Relaxed structures from a DFT study of SiH3CH3 adsorbed on Si-terminated NiSi2(111) precovered with 5.2 CH3 per nm²

They can include metastable forms and reference structures, such as a clean host or a free molecule. Learned potentials proposed many of the starting structures, and made any amorphous part.

A slab (C7H24Ni36Si73), relaxed in rev-vdW-DF2 with the first 54 atoms held:
140
Lattice="11.5344 0 0 -5.7672 9.9891 0 0 0 30" pbc="T T F"
Si 0 2.22 6
Si 3.845 2.22 6
Si 7.69 2.22 6
Si -1.922 5.55 6
Si 1.922 5.55 6
Si 5.767 5.55 6
Si -3.845 8.879 6
Si 0 8.879 6
Si 3.845 8.879 6
Ni 1.922 1.11 6.785
Ni 5.767 1.11 6.785
Ni 9.612 1.11 6.785
Ni 0 4.44 6.785
Ni 3.845 4.44 6.785
Ni 7.69 4.44 6.785
Ni -1.922 7.769 6.785
Ni 1.922 7.769 6.785
Ni 5.767 7.769 6.785
Si 0 0 7.57
Si 3.845 0 7.57
Si 7.69 0 7.57
Si -1.922 3.33 7.57
Si 1.922 3.33 7.57
Si 5.767 3.33 7.57
Si -3.845 6.659 7.57
Si 0 6.659 7.57
Si 3.845 6.659 7.57
Si 1.922 1.11 9.139
Si 5.767 1.11 9.139
Si 9.612 1.11 9.139
Si 0 4.44 9.139
Si 3.845 4.44 9.139
Si 7.69 4.44 9.139
Si -1.922 7.769 9.139
Si 1.922 7.769 9.139
Si 5.767 7.769 9.139
Ni 0 0 9.924
Ni 3.845 0 9.924
Ni 7.69 0 9.924
Ni -1.922 3.33 9.924
Ni 1.922 3.33 9.924
Ni 5.767 3.33 9.924
Ni -3.845 6.659 9.924
Ni 0 6.659 9.924
Ni 3.845 6.659 9.924
Si 0 2.22 10.709
Si 3.845 2.22 10.709
Si 7.69 2.22 10.709
Si -1.922 5.55 10.709
Si 1.922 5.55 10.709
Si 5.767 5.55 10.709
Si -3.845 8.879 10.709
Si 0 8.879 10.709
Si 3.845 8.879 10.709
Si -1.893 3.311 12.287
Si 1.951 3.312 12.299
Si 5.799 3.313 12.301
Si -3.81 6.643 12.29
Si 0.03 6.645 12.279
Si 3.875 6.643 12.289
Si -5.736 9.971 12.286
Si -1.89 9.974 12.289
Si 1.953 9.97 12.277
Ni 0.024 2.2 13.046
Ni 7.723 2.194 13.039
Ni -1.886 5.535 13.033
Ni 1.948 5.541 13.04
Ni -3.805 8.859 13.036
Ni 0.035 8.859 13.03
Ni 3.872 8.86 13.037
Ni 3.88 2.198 13.06
Ni 5.805 5.537 13.055
Si 1.951 1.088 13.824
Si 5.804 1.081 13.832
Si 9.643 1.085 13.845
Si 0.03 4.416 13.826
Si 3.871 4.428 13.793
Si 7.733 4.415 13.801
Si -1.885 7.753 13.825
Si 1.956 7.756 13.846
Si 5.801 7.761 13.822
Si 0.054 8.846 15.444
Si 3.9 8.837 15.45
Si 0.042 2.192 15.491
Si 3.901 2.185 15.539
Si 7.752 2.184 15.483
Si -1.872 5.518 15.477
Si 1.971 5.524 15.488
Si 5.832 5.52 15.536
Si -3.773 8.848 15.481
Ni 3.896 4.415 16.033
Ni 7.752 4.4 16.043
Ni 1.964 1.08 16.081
Ni 5.832 1.067 16.092
Ni 9.664 1.056 16.119
Ni 0.048 4.418 16.083
Ni -1.852 7.734 16.081
Ni 1.969 7.745 16.123
Ni 5.835 7.75 16.078
Si -1.869 3.296 16.942
Si 1.974 3.31 16.931
Si 5.824 3.304 16.925
Si -3.778 6.618 16.938
Si 0.038 6.622 16.921
Si 3.905 6.628 16.924
Si -5.708 9.949 16.911
Si -1.875 9.952 16.943
Si 1.963 9.956 16.909
C -1.844 3.207 18.839
C 1.966 3.34 18.836
C 5.791 3.314 18.827
C -3.758 6.605 18.844
C 3.909 6.715 18.818
C -1.945 9.92 18.839
H 3.817 7.771 19.116
H 1.308 2.548 19.221
H 5.134 2.515 19.197
H 8.841 2.609 19.201
H -0.918 2.709 19.163
H 6.799 3.128 19.221
H 2.977 3.184 19.236
H 1.591 4.314 19.185
H 5.427 4.277 19.211
H 7.154 5.788 19.234
H 3.059 6.152 19.232
H 4.846 6.318 19.233
H -2.725 6.463 19.197
H -4.141 7.559 19.233
H -2.827 9.347 19.162
H -1.037 9.442 19.236
H 3.739 0.946 19.25
H -1.883 4.214 19.281
H 0.943 7.848 19.672
H 3.27 9.747 20.339
H 6.882 0.851 20.376
C 1.061 8.082 20.742
Si 1.919 9.735 20.979
H 1.642 7.271 21.205
H 0.063 8.092 21.205
H 7.859 0.04 22.434

A slab (C7H24Ni36Si73), relaxed in rev-vdW-DF2 with the first 54 atoms held:
140
Lattice="11.5344 0 0 -5.7672 9.9891 0 0 0 30" pbc="T T F"
Si 0 2.22 6
Si 3.845 2.22 6
Si 7.69 2.22 6
Si -1.922 5.55 6
Si 1.922 5.55 6
Si 5.767 5.55 6
Si -3.845 8.879 6
Si 0 8.879 6
Si 3.845 8.879 6
Ni 1.922 1.11 6.785
Ni 5.767 1.11 6.785
Ni 9.612 1.11 6.785
Ni 0 4.44 6.785
Ni 3.845 4.44 6.785
Ni 7.69 4.44 6.785
Ni -1.922 7.769 6.785
Ni 1.922 7.769 6.785
Ni 5.767 7.769 6.785
Si 0 0 7.57
Si 3.845 0 7.57
Si 7.69 0 7.57
Si -1.922 3.33 7.57
Si 1.922 3.33 7.57
Si 5.767 3.33 7.57
Si -3.845 6.659 7.57
Si 0 6.659 7.57
Si 3.845 6.659 7.57
Si 1.922 1.11 9.139
Si 5.767 1.11 9.139
Si 9.612 1.11 9.139
Si 0 4.44 9.139
Si 3.845 4.44 9.139
Si 7.69 4.44 9.139
Si -1.922 7.769 9.139
Si 1.922 7.769 9.139
Si 5.767 7.769 9.139
Ni 0 0 9.924
Ni 3.845 0 9.924
Ni 7.69 0 9.924
Ni -1.922 3.33 9.924
Ni 1.922 3.33 9.924
Ni 5.767 3.33 9.924
Ni -3.845 6.659 9.924
Ni 0 6.659 9.924
Ni 3.845 6.659 9.924
Si 0 2.22 10.709
Si 3.845 2.22 10.709
Si 7.69 2.22 10.709
Si -1.922 5.55 10.709
Si 1.922 5.55 10.709
Si 5.767 5.55 10.709
Si -3.845 8.879 10.709
Si 0 8.879 10.709
Si 3.845 8.879 10.709
Si -1.89 3.311 12.288
Si 1.954 3.311 12.289
Si 5.799 3.311 12.289
Si -3.813 6.642 12.289
Si 0.031 6.641 12.289
Si 3.877 6.641 12.288
Si -5.736 9.97 12.289
Si -1.89 9.97 12.288
Si 1.954 9.971 12.289
Ni 0.035 2.199 13.041
Ni 3.878 2.2 13.04
Ni 7.723 2.201 13.041
Ni -1.889 5.53 13.04
Ni 1.956 5.53 13.04
Ni 5.803 5.529 13.04
Ni -3.811 8.86 13.041
Ni 0.035 8.859 13.041
Ni 3.878 8.86 13.04
Si 1.954 1.092 13.827
Si 5.807 1.092 13.825
Si 9.647 1.085 13.825
Si 0.039 4.422 13.825
Si 3.88 4.414 13.824
Si 7.721 4.422 13.826
Si -1.887 7.744 13.827
Si 1.953 7.751 13.826
Si 5.807 7.752 13.825
Si 0.065 2.182 15.49
Si 3.905 2.188 15.488
Si 7.746 2.183 15.489
Si -1.861 5.52 15.489
Si 1.977 5.511 15.487
Si 5.834 5.511 15.487
Si -3.788 8.842 15.489
Si 0.065 8.841 15.49
Si 3.905 8.85 15.488
Ni 1.989 1.071 16.082
Ni 5.822 1.071 16.081
Ni 9.672 1.081 16.081
Ni 0.055 4.401 16.081
Ni 3.905 4.41 16.079
Ni 7.757 4.402 16.081
Ni -1.862 7.741 16.083
Ni 1.988 7.73 16.081
Ni 5.822 7.732 16.081
Si -1.865 3.297 16.923
Si 1.981 3.296 16.938
Si 5.826 3.294 16.933
Si -3.787 6.626 16.94
Si 0.059 6.625 16.939
Si 3.903 6.625 16.91
Si -5.709 9.956 16.938
Si -1.865 9.956 16.924
Si 1.98 9.955 16.939
C 1.977 3.302 18.838
C 5.832 3.307 18.832
C -3.791 6.63 18.842
C 0.059 6.621 18.84
C -5.716 9.962 18.838
C 1.977 9.956 18.84
H -0.16 0.986 19.209
H 7.995 0.971 19.215
H 2.725 2.592 19.221
H 5.044 2.644 19.22
H 0.984 3.011 19.213
H 6.807 2.966 19.211
H 2.217 4.308 19.212
H 5.65 4.329 19.196
H -3.051 5.911 19.223
H -0.712 5.931 19.214
H 1.042 6.296 19.213
H 6.749 6.349 19.218
H -3.539 7.634 19.215
H -0.151 7.633 19.218
H 2.718 9.238 19.22
H 5.043 9.276 19.21
H -4.736 9.637 19.221
H 0.981 9.674 19.213
H 3.941 6.674 19.873
C 3.798 6.883 20.947
H 2.724 7.057 21.116
H 4.334 7.814 21.185
H 3.71 4.199 21.674
H 5.888 5.252 21.779
Si 4.427 5.466 22.007
H 4.215 5.761 23.455

A slab (C7H24Ni36Si73), relaxed in rev-vdW-DF2 with the first 54 atoms held:
140
Lattice="11.5344 0 0 -5.7672 9.9891 0 0 0 30" pbc="T T F"
Si 0 2.22 6
Si 3.845 2.22 6
Si 7.69 2.22 6
Si -1.922 5.55 6
Si 1.922 5.55 6
Si 5.767 5.55 6
Si -3.845 8.879 6
Si 0 8.879 6
Si 3.845 8.879 6
Ni 1.922 1.11 6.785
Ni 5.767 1.11 6.785
Ni 9.612 1.11 6.785
Ni 0 4.44 6.785
Ni 3.845 4.44 6.785
Ni 7.69 4.44 6.785
Ni -1.922 7.769 6.785
Ni 1.922 7.769 6.785
Ni 5.767 7.769 6.785
Si 0 0 7.57
Si 3.845 0 7.57
Si 7.69 0 7.57
Si -1.922 3.33 7.57
Si 1.922 3.33 7.57
Si 5.767 3.33 7.57
Si -3.845 6.659 7.57
Si 0 6.659 7.57
Si 3.845 6.659 7.57
Si 1.922 1.11 9.139
Si 5.767 1.11 9.139
Si 9.612 1.11 9.139
Si 0 4.44 9.139
Si 3.845 4.44 9.139
Si 7.69 4.44 9.139
Si -1.922 7.769 9.139
Si 1.922 7.769 9.139
Si 5.767 7.769 9.139
Ni 0 0 9.924
Ni 3.845 0 9.924
Ni 7.69 0 9.924
Ni -1.922 3.33 9.924
Ni 1.922 3.33 9.924
Ni 5.767 3.33 9.924
Ni -3.845 6.659 9.924
Ni 0 6.659 9.924
Ni 3.845 6.659 9.924
Si 0 2.22 10.709
Si 3.845 2.22 10.709
Si 7.69 2.22 10.709
Si -1.922 5.55 10.709
Si 1.922 5.55 10.709
Si 5.767 5.55 10.709
Si -3.845 8.879 10.709
Si 0 8.879 10.709
Si 3.845 8.879 10.709
Si -1.894 3.309 12.278
Si 1.951 3.31 12.299
Si 5.795 3.313 12.302
Si -3.814 6.64 12.29
Si 0.031 6.641 12.288
Si 3.876 6.644 12.299
Si -5.736 9.972 12.278
Si -1.89 9.971 12.29
Si 1.954 9.974 12.278
Ni 0.023 2.195 13.037
Ni 7.726 2.197 13.038
Ni -1.889 5.53 13.03
Ni -3.81 8.858 13.028
Ni 0.034 8.859 13.03
Ni 3.879 8.872 13.037
Ni 3.875 2.192 13.061
Ni 1.949 5.535 13.057
Ni 5.805 5.537 13.061
Si 1.946 1.085 13.822
Si 5.808 1.087 13.827
Si 0.028 4.413 13.822
Si 3.878 4.42 13.8
Si 7.729 4.415 13.823
Si -1.888 7.749 13.8
Si 1.96 7.759 13.822
Si 5.8 7.761 13.826
Si 9.644 1.091 13.867
Si 0.049 2.185 15.449
Si 3.901 2.176 15.541
Si 7.75 2.184 15.452
Si -1.868 5.528 15.471
Si 1.971 5.524 15.538
Si 5.831 5.521 15.541
Si -3.781 8.84 15.473
Si 0.046 8.844 15.472
Si 3.901 8.855 15.452
Ni 3.9 4.406 16.047
Ni -1.866 7.737 16.044
Ni 1.963 1.067 16.079
Ni 5.837 1.069 16.086
Ni 0.042 4.401 16.08
Ni 7.759 4.399 16.08
Ni 1.978 7.756 16.08
Ni 5.824 7.753 16.084
Ni 9.669 1.078 16.169
Si -1.868 3.32 16.896
Si 1.973 3.291 16.928
Si 5.829 3.296 16.933
Si -3.779 6.634 16.943
Si 0.046 6.633 16.938
Si 3.898 6.633 16.931
Si -5.697 9.95 16.906
Si -1.867 9.944 16.943
Si 1.96 9.946 16.907
C 1.93 3.238 18.829
C 5.886 3.292 18.836
C -3.8 6.635 18.847
C 0.046 6.624 18.842
C 3.866 6.677 18.833
C -1.867 9.96 18.847
H 4.221 0.953 19.219
H 2.662 2.511 19.207
H 6.633 2.551 19.163
H 0.926 2.919 19.15
H 6.188 4.28 19.211
H -3.11 5.872 19.238
H 0.735 5.856 19.219
H -0.961 6.391 19.216
H 2.859 6.439 19.202
H 6.723 6.42 19.217
H -3.503 7.623 19.225
H 0.362 7.604 19.229
H 4.128 7.693 19.167
H -1.165 9.206 19.229
H -2.876 9.748 19.231
H 4.909 3.035 19.269
H 2.154 4.221 19.267
H 4.577 5.959 19.264
H 9.582 2.991 19.728
H 10.659 0.131 20.02
H 8.24 0.247 20.039
Si 9.48 0.716 20.734
C 9.569 2.592 20.755
H -1.054 2.937 21.266
H 8.701 3.021 21.277
H 9.465 0.178 22.129

A slab (C7H24Ni36Si73), relaxed in rev-vdW-DF2 with the first 54 atoms held:
140
Lattice="11.5344 0 0 -5.7672 9.9891 0 0 0 30" pbc="T T F"
Si 0 2.22 6
Si 3.845 2.22 6
Si 7.69 2.22 6
Si -1.922 5.55 6
Si 1.922 5.55 6
Si 5.767 5.55 6
Si -3.845 8.879 6
Si 0 8.879 6
Si 3.845 8.879 6
Ni 1.922 1.11 6.785
Ni 5.767 1.11 6.785
Ni 9.612 1.11 6.785
Ni 0 4.44 6.785
Ni 3.845 4.44 6.785
Ni 7.69 4.44 6.785
Ni -1.922 7.769 6.785
Ni 1.922 7.769 6.785
Ni 5.767 7.769 6.785
Si 0 0 7.57
Si 3.845 0 7.57
Si 7.69 0 7.57
Si -1.922 3.33 7.57
Si 1.922 3.33 7.57
Si 5.767 3.33 7.57
Si -3.845 6.659 7.57
Si 0 6.659 7.57
Si 3.845 6.659 7.57
Si 1.922 1.11 9.139
Si 5.767 1.11 9.139
Si 9.612 1.11 9.139
Si 0 4.44 9.139
Si 3.845 4.44 9.139
Si 7.69 4.44 9.139
Si -1.922 7.769 9.139
Si 1.922 7.769 9.139
Si 5.767 7.769 9.139
Ni 0 0 9.924
Ni 3.845 0 9.924
Ni 7.69 0 9.924
Ni -1.922 3.33 9.924
Ni 1.922 3.33 9.924
Ni 5.767 3.33 9.924
Ni -3.845 6.659 9.924
Ni 0 6.659 9.924
Ni 3.845 6.659 9.924
Si 0 2.22 10.709
Si 3.845 2.22 10.709
Si 7.69 2.22 10.709
Si -1.922 5.55 10.709
Si 1.922 5.55 10.709
Si 5.767 5.55 10.709
Si -3.845 8.879 10.709
Si 0 8.879 10.709
Si 3.845 8.879 10.709
Si -1.89 3.311 12.289
Si 1.955 3.313 12.289
Si 5.799 3.311 12.289
Si -3.814 6.642 12.289
Si 0.032 6.641 12.289
Si 3.878 6.641 12.288
Si -5.735 9.97 12.289
Si -1.89 9.97 12.289
Si 1.954 9.97 12.289
Ni 0.036 2.2 13.039
Ni 3.878 2.2 13.041
Ni 7.723 2.2 13.038
Ni -1.89 5.53 13.039
Ni 1.956 5.532 13.041
Ni 5.802 5.529 13.041
Ni -3.811 8.86 13.041
Ni 0.035 8.859 13.042
Ni 3.879 8.859 13.041
Si 1.954 1.092 13.826
Si 5.807 1.092 13.826
Si 9.648 1.085 13.824
Si 0.04 4.423 13.824
Si 3.88 4.415 13.827
Si 7.721 4.421 13.826
Si -1.887 7.744 13.826
Si 1.954 7.752 13.829
Si 5.807 7.751 13.827
Si 0.069 2.182 15.486
Si 3.907 2.191 15.491
Si 7.744 2.18 15.485
Si -1.863 5.522 15.486
Si 1.978 5.514 15.49
Si 5.831 5.511 15.49
Si -3.788 8.842 15.49
Si 0.065 8.841 15.492
Si 3.907 8.848 15.489
Ni 1.99 1.073 16.081
Ni 5.823 1.072 16.083
Ni 9.675 1.082 16.079
Ni 0.054 4.403 16.079
Ni 3.903 4.412 16.084
Ni 7.755 4.399 16.081
Ni -1.862 7.74 16.083
Ni 1.99 7.733 16.085
Ni 5.824 7.73 16.084
Si -1.865 3.296 16.902
Si 1.979 3.297 16.94
Si 5.825 3.296 16.94
Si -3.786 6.623 16.941
Si 0.059 6.625 16.941
Si 3.903 6.627 16.925
Si -5.708 9.955 16.935
Si -1.865 9.956 16.924
Si 1.983 9.957 16.939
C 1.965 3.294 18.842
C 5.816 3.296 18.841
C -3.777 6.617 18.842
C 0.06 6.633 18.841
C -5.7 9.966 18.836
C 1.986 9.975 18.841
H -0.163 0.99 19.201
H 7.972 1.003 19.201
H 2.709 2.58 19.224
H 5.061 2.586 19.212
H 0.967 3.004 19.206
H 6.804 3.001 19.225
H 2.204 4.299 19.221
H 5.576 4.302 19.216
H -3.013 5.916 19.21
H -0.69 5.924 19.222
H 1.051 6.34 19.218
H 6.773 6.305 19.223
H -3.55 7.625 19.221
H -0.18 7.64 19.212
H 2.754 9.286 19.223
H 5.078 9.267 19.221
H -4.71 9.666 19.211
H 1.002 9.665 19.224
H -1.677 3.414 19.811
Si -1.887 3.395 21.296
H 9.53 0.922 21.552
H 8.206 3.692 21.554
H -0.348 1.507 21.822
H -1.063 4.491 21.892
C 10.125 1.726 22.008
H 9.957 1.702 23.094
